DFT results

decomposition of surface-bound CCHO to surface-bound CCO and hydrogen adatom on Ru(10-15) by harmonic transition-state theory on rev-vdW-DF2 (remark: this method missed its lab check on barriers) -> lg(k_fwd/s⁻¹) at 200 °C 6.3, lg(k_fwd/s⁻¹) at 300 °C 7.6, lg(k_fwd/s⁻¹) at 400 °C 8.4, log10 k_b (s⁻¹ per site, unit coverages) at 300 °C 6.7
the reaction CHCHCC* → C2H2* + C2* on Mo(111) by harmonic transition-state theory on rev-vdW-DF2 (remark: this method missed its lab check on barriers) -> lg(k_fwd/s⁻¹) at 200 °C 7.6, lg(k_fwd/s⁻¹) at 300 °C 8.5, lg(k_fwd/s⁻¹) at 400 °C 9.2, log10 k_b (s⁻¹ per site, unit coverages) at 300 °C 1.7
HCl* → Cl* + H* on N-precovered Rh(111) (6.0 N/nm²), 1.01 nm² surface supercell by harmonic transition-state theory on RPBE//rev-vdW-DF2 (remark: the layer has a lower arrangement that the search missed; the layer rearranges into a lower form than its reference) -> lg(k_fwd/s⁻¹) at 200 °C 13.0, lg(k_fwd/s⁻¹) at 300 °C 13.1, lg(k_fwd/s⁻¹) at 400 °C 13.1
reaction Ir(EtCp)(cod)* + O* → Ir(cod)* + cyclo[C(CH2CH3)(O)CHCHCHCH]* on Ir(111) precovered with 5.0 O per nm², 1.61 nm² cell, cod: 1,5-cyclooctadiene by harmonic transition-state theory on r2SCAN+rVV10//rev-vdW-DF2 (remark: the same calculation in rev-vdW-DF2 missed its lab check on clean surfaces' barriers; only an estimate, as no saddle converged; may be too fast, as any rise to the separated fragments isn't counted; DFT didn't follow the whole path) -> 200 °C forward rate constant per site at unit coverages, log10(k/s⁻¹) -6.6, 300 °C forward rate constant per site at unit coverages, log10(k/s⁻¹) -3.2, 400 °C forward rate constant per site at unit coverages, log10(k/s⁻¹) -0.8
PF3(a) → PF2(a) + F(a) on the Si-terminated (111) face of NiSi2 by harmonic transition-state theory on RPBE//rev-vdW-DF2 (remark: the reactant is unbound in this method, so this means little) -> lg(k_fwd/s⁻¹) at 200 °C 3.4, lg(k_fwd/s⁻¹) at 300 °C 4.9, lg(k_fwd/s⁻¹) at 400 °C 6.0